DFT results

1. a-InGaZnO4, O atom (bonded to 2 In, 1 Ga and 1 Zn; 3.06 Å from the defect) at an O vacancy (charge +2; the missing O was bonded to 1 In, 1 Ga and 1 Zn; nearest metals In at 2.2 Å, Ga at 2.4 Å, Zn at 2.7 Å, Zn at 2.8 Å and In at 3.2 Å): r²SCAN (remark: such values missed their lab check; a learned potential made the glass) ¹⁷O quadrupolar coupling constant C_Q 3.27 MHz, EFG asymmetry parameter η 0.62
2. the aqueous cleavage of the Si-O bond of Si(OH)2F-OSi(OH)3 (a cluster model of SiO2) by OH⁻, 2 further explicit waters, etchant at 1 mol/L, associative path: ωB97M-V/SMD//B3LYP-D4 (remark: this method missed its lab check) Gibbs free energy of the reactant complex relative to the separated reactants at 25 °C -45.3 kJ/mol, first transition-state free energy with respect to infinitely separated reactants (silicon–oxygen bond formation and hydrogen transfer, 25 °C) -10.6 kJ/mol, relative Gibbs energy of the intermediate adduct (25 °C, separated reactants taken as zero) -53.8 kJ/mol, ΔG_TS2 relative to the free reactants (Si-O breaking, T = 25 °C) -11.7 kJ/mol, Gibbs energy ΔG of the post-reactive complex relative to the reactants at infinite separation (25 °C) -32.6 kJ/mol
3. amorphous HfO2 surface bearing 6.7 OH groups per nm², reaction O-H* + EtI → O-C2H5* + HI (EtI = iodoethane), 1.19 nm² cell: rev-vdW-DF2//r²SCAN+rVV10 (remark: not checked against measurements; one patch of a glass that a learned potential made) energy of the adsorbed products relative to the separated reactants -0.11 eV, net reaction energy with reactants and products at infinite separation 0.29 eV, energy of desorption of the volatile product 0.40 eV
4. CH3CNC* → CH2CNC* + H* on Rh(111): RPBE//rev-vdW-DF2 (remark: not checked against measurements) reaction energy with each species adsorbed separately 0.30 eV